We ran r²SCAN ΔSCF on an O atom (neighbours Ga at 1.88 Å (which has 4 O), In at 2.07 Å (5 O), In at 2.12 Å (5 O); 2.76 Å from the defect) at an O vacancy holding one H (charge +1; as H on metal; the missing O was bonded to 2 Ga and 1 Zn; nearest metals Zn at 2.0 Å, Ga at 2.5 Å, Ga at 3.3 Å, In at 3.6 Å and In at 3.7 Å) in InGaZnO4 (amorphous, low density, 4.75 g/cm³) (remark: not checked against measurements; a learned potential made the glass; includes a lasting rearrangement of the glass; without the cell's charged background, about 0.2 eV higher per unit of positive charge) and found that its O 1s BE shift vs. mean O BE of the defect-free film is 0.09 eV.